Computed values

GaInZnO4 in R3m, chromium at the gallium position | DD-RSH-CAM (remark: less sure for a partly filled d or f shell; the host's gap may be too wide; this method missed its lab check) | (1+/0) defect level above the top of the valence band 1.90 eV | (1+/0) defect level below the bottom of the conduction band 2.56 eV
substitutional vanadium at the Zr site in free-standing monolayer 1T-ZrS2 | r2SCAN+rVV10 + SOC (remark: one charge is never the lowest in HSE06 (negative U); such values missed their lab check) | (2+/1+) defect level above the top of the valence band -0.53 eV | (2+/1+) defect level below the bottom of the conduction band 2.03 eV | charge-state transition energy E(+2/+1) on the absolute vacuum scale -7.29 eV | (1+/0) defect level above the top of the valence band 0.15 eV | (1+/0) defect level below the bottom of the conduction band 1.34 eV | charge-state transition energy E(+1/0) on the absolute vacuum scale -6.60 eV
2H-MoS2 in P63/mmc, interstitial B | DFT-HSE06 (remark: a lower state may be missing; this method missed its lab check) | (1+/1−) defect level above the top of the valence band 0.54 eV | (1+/1−) defect level below the bottom of the conduction band 0.91 eV
monoclinic HfO2 in P21/c, Ta on Hf's site | G0W0@r2SCAN + r2SCAN relaxation energies (remark: spin-orbit coupling matters here, and is left out; less sure for a partly filled d or f shell; the host's gap may be too narrow; not converged with the cell's size; not checked against measurements) | (1+/0) defect level above the top of the valence band 4.66 eV
Nb_W in free-standing monolayer 2H-WS2 under 4% biaxial tensile strain | rev-vdW-DF2 (remark: such values missed their lab check) | (0/1−) defect level above the top of the valence band 0.46 eV | (0/1−) defect level below the bottom of the conduction band 0.54 eV | charge-state transition energy E(0/-1) on the absolute vacuum scale -5.28 eV
substitutional Zr on the W site in freestanding 2H-WTe2 monolayer | rev-vdW-DF2 (remark: such values missed their lab check) | (0/1−) defect level above the top of the valence band 0.40 eV | (0/1−) defect level below the bottom of the conduction band 0.70 eV | charge-state transition energy E(0/-1) on the absolute vacuum scale -4.50 eV | (1−/2−) defect level above the top of the valence band 1.07 eV | (1−/2−) defect level below the bottom of the conduction band 0.03 eV | charge-state transition energy E(-1/-2) on the absolute vacuum scale -3.83 eV
cubic Sc2O3 in Ia-3, antimony at the scandium position, 8a site, CN = 6 (O), d_avg = 2.12 Å | DFT-HSE06 (remark: the host's gap may be too narrow) | (2+/0) defect level above the top of the valence band 3.49 eV | (2+/0) defect level below the bottom of the conduction band 2.23 eV
N on O's site in amorphous Ga-Zn oxide (Ga:Zn = 1:1), at an O site originally bonded to Ga at 1.92 Å, Ga at 1.96 Å, Zn at 2.00 Å, Zn at 2.21 Å | DFT-HSE06 (remark: a learned potential made the glass; not checked against measurements, and a related check on crystals missed; one site in one model) | (1+/1−) defect level above the top of the valence band 1.07 eV
free-standing h-BN monolayer with an Ti adatom | rev-vdW-DF2 (remark: the electrons may not be bound; such values missed their lab check) | (0/1−) defect level above the top of the valence band 4.63 eV | charge-state transition energy E(0/-1) on the absolute vacuum scale -1.34 eV
HfSiO4 in I41/amd, molybdenum at the silicon position | r2SCAN with HSE06 band edges (remark: less sure for a partly filled d or f shell; the host's gap may be too narrow) | (2+/1+) defect level above the top of the valence band 3.00 eV | (2+/1+) defect level below the bottom of the conduction band 4.25 eV | (1+/0) defect level above the top of the valence band 3.78 eV | (1+/0) defect level below the bottom of the conduction band 3.46 eV | (0/1−) defect level above the top of the valence band 5.23 eV | (0/1−) defect level below the bottom of the conduction band 2.02 eV
wurtzite BeO, fluorine at the oxygen position, minimum-energy configuration at every charge state | DFT-r2SCAN (remark: not checked against measurements) | (1+/1−) defect level above the top of the valence band 7.06 eV | pressure coefficient of the (+1/-1) transition level relative to the valence band maximum 22 meV/GPa | pressure coefficient of EC − ε(+1/-1) 28 meV/GPa
InP, nickel in an interstitial position | G0W0@r2SCAN + r2SCAN+rVV10 relaxation energies (remark: a lower state may be missing; less sure for a partly filled d or f shell; not converged with the cell's size; not checked against measurements) | (1+/0) defect level above the top of the valence band 0.81 eV